Computed values

1. NbTa<sub>5</sub>W<sub>6</sub>(0 0 1) surface (space group Immm, #71), 13.6 Å film: HSE06 hybrid DFT (remark: doubtful: the k-mesh, or the interpolation on it, may be too coarse) work function 4.91 eV
2. Nb2IrPd (space group P4/mmm), (110) surface, 4.0 Å film: r2SCAN+rVV10 work function 4.31 eV